Computed values

G-phase Pd16Si7Zr6, (511)-oriented surface | r2SCAN meta-GGA | surface energy γ: 1.8 J m-2
Ac2AlNO5Ti in I4mm, gold at an interstitial site (Au_i) | r²SCAN, against HSE06's band edges | donor energy level below the bottom of the conduction band: 1.24 eV | acceptor ionisation energy (EA − EV): 2.63 eV | deepest defect level measured from the nearest band edge: 1.24 eV
Co16Ni17Tm15 in F-43m | r2SCAN meta-GGA | ΔEf: -0.3 eV atom⁻¹
O21Sr20Ti in P-3 | r2SCAN meta-GGA | ΔEf: -2.9 eV atom⁻¹
P4Si2W in P63/mmc | r²SCAN+rVV10 | B0: 56 GPa
Cs2LiMgAsSe in C2/m | optB86b-vdW | ΔEf: -1.0 eV atom⁻¹
Li6NaO20RbSi8 in P2/m | r²SCAN+rVV10 | ΔEf: -2.8 eV atom⁻¹
Ra3H in P6322 | r2SCAN meta-GGA | net spin moment: 0.2 Bohr magnetons per atom